* baddeleyite (zirconium(IV) oxide), Ta at the Zr position neighboring Sr at the Zr position (Ta_Zr–Sr_Zr), charge 0, spin 1/2, about C1 symmetry, nucleus: Zr with 7 O at 1.98 to 2.47 Å, 2.1 Å from the atom with the most spin: DFT-HSE06 (remark: this charge is never the stable one; the isotropic part is numerically unsure by about 3 MHz; the isotropic part lacks core polarization) ⁹¹Zr isotropic hyperfine coupling constant 16.0 MHz